DFT results

AM05 gives Co$_{4}$NiPtGa$_{6}$ [I4/mmm] (remark: doubtful: it includes the strain energy of another functional's geometry) an excess enthalpy over a mechanical mixture of P4/mmm Co$_{2}$NiGa$_{3}$ and P4/mmm Co$_{2}$PtGa$_{3}$ of 0.895 meV/atom.